DFT results

1. Al₃InP₂Sb₂ (space group Cmm2): MACE-MPA-0 (machine-learned potential) (remark: without LO-TO splitting) highest-frequency Γ mode without LO–TO splitting 356 1/cm